First-principles data

r2SCAN with HSE06 band edges run on yttrium metaborate in Ibam, No. 72, vanadium atom occupying an yttrium lattice site, defect formation energy minimized over growth conditions finished: formation energy E_f of the defect with charge +2 for a Fermi level at the top of the valence band = 0.29 eV, formation energy E_f of the defect with charge +1 for a Fermi level at the top of the valence band = 0.67 eV, formation energy E_f of the defect with charge 0 for a Fermi level at the top of the valence band = 2.14 eV, formation energy E_f of the defect with charge -1 for a Fermi level at the top of the valence band = 5.75 eV, formation energy E_f of the defect with charge -2 for a Fermi level at the top of the valence band = 13.38 eV